Calculated properties

[DFT (r2SCAN)] a-Hf2La2O7/GaN gate stack (remark: a learned potential made the glass): density of the dielectric = 7.391 g/cm³, optical permittivity of the dielectric = 4.081
[DFT (r2SCAN)] a-Al0.5Mg0.5O1.07N0.12/4H-SiC gate stack (remark: a learned potential made the glass): density of the dielectric = 2.844 g/cm³, optical permittivity of the dielectric = 2.857
[DFT (r2SCAN)] a-Si0.9Ga0.1O1.67N0.19/MoTe2 monolayer gate stack (remark: a learned potential made the glass; this method failed its lab check): density of the dielectric = 2.428 g/cm³, optical permittivity of the dielectric = 2.313
[DFT (r2SCAN)] a-Zr0.7Sr0.3O1.24N0.31/GaN gate stack (remark: a learned potential made the glass): density of the dielectric = 4.876 g/cm³, optical permittivity of the dielectric = 4.423